Q: What does vdW-DF2 give for monoclinic Mg3CdHf4Co6 [Pm]?
A: The mean atomic volume is 17.3 A^3/atom.

Q: What does BEEF-vdW give for Cu2HgSnTe4 [C2]?
A: The mean atomic volume is 32.2 A^3/atom.

Q: What does MS2 give for monoclinic Y4Hf3Zr3O18 [Cm] (under an applied pressure of 5 GPa)?
A: The mean atomic volume is 13.6 A^3/atom.

Task: estimate the PET-OMAD-S (machine-learned potential) result for rhombohedral InGa3N3As [R3m].
Answer: mean atomic volume 14.6 A^3/atom